## diamond-cubic germanium (Fd3̄m, No. 227), substitutional Ag dopant, net spin 2 μB at charge -1 and 1 μB at charge -2
HISS results
remark: the spin is unsure; this method missed its lab check
transition level ε(-/2-) measured from the VBM: 0.68 eV
transition level ε(-/2-) measured down from the CBM: 0.39 eV
measured: Ge (Fd-3m): defect level below the conduction band 0.302 eV (for Ag, acceptor, -/2-, substitutional, DLTS), defect level below the conduction band 0.288 eV (for Ag, acceptor, -/2-, substitutional, DLTS)

## dissociation of CH₃CC* into CH₂CC* and H* on N-terminated ε-TaN(101̄1)
RPBE//rev-vdW-DF2 results
intrinsic activation energy of the surface step, from the adsorbed reactant: 0.54 eV

## CuAu-I ordered InGaAs₂, H at an interstitial site next to a Ga monovacancy, In and Ga in alternate (001) planes (the real alloy is mostly random), charge -2
r²SCAN results
Bader charge of one As atom 2.1 Å from the defect center: -0.29 e
mean QTAIM charge q(As) of 2 atoms 2.5 Å from the centre of the defect: -0.57 e
Bader charge of one As atom 2.6 Å from the defect center: -0.55 e
Bader charge of one Ga atom 3.7 Å from the defect center: 0.68 e
mean QTAIM charge q(In) of 2 atoms 3.7 Å from the centre of the defect: 0.70 e
mean QTAIM charge q(In) of 2 atoms 4.0 Å from the centre of the defect: 0.68 e

## Si-F cleavage by H2O(l) in SiH₃-F, 3 further explicit waters, in pure water, associative path
PBE0-D3(BJ)/SMD//B3LYP-D4 results
remark: this method missed its lab check
ΔG‡(25 °C, largest rise from reactants or any earlier minimum): 56.4 kJ mol⁻¹
log10(k_Eyring/s⁻¹) per bond at 25 °C in pure water: 2.9

## isolated Mo adatom on H-terminated Si(100)-(2×1) (one H per dimer atom)
rev-vdW-DF2 results
remark: the same calculation in r2SCAN+rVV10 missed its lab check on barriers; the adatom is metastable, as it's lower once it enters or rearranges the surface; it may sink or react before it hops; it lies within the top layers, so is no ordinary adatom; it has partly or wholly broken a bond of the surface; assumes that the spin changes freely along the path
ΔE_hop, second easiest direction: 1.439 eV

## OH-terminated α-cristobalite SiO₂(101), 4.9 single SiOH/nm², reaction O-H* + Si(OEt)4 → O-Si(OEt)3* + EtOH (first ligand exchange), 1.63 nm² cell
ωB97M-V//r²SCAN+rVV10 results
remark: r2SCAN+rVV10 missed its lab check on barriers
barrier height referenced to the adsorbed state: 1.35 eV
saddle-point energy relative to the separated reactants: 0.02 eV
reverse activation barrier measured from the adsorbed final state: 1.50 eV

## gaseous PtOCl, name: chlorooxoplatinum
PBE0-D3(BJ)//ωB97X-D3(BJ) results
remark: a ground state's spin is unsure
electronic energy difference E(quartet) − E(doublet): 0.03 eV

## NiSi2 (Fm-3m), free-standing 0.63 nm diameter [110] nanowire, 9 atoms per repeat, as Ni3Si6
PBEsol on rescaled r²SCAN geometries results
N(EF): 0.333 states/(eV atom)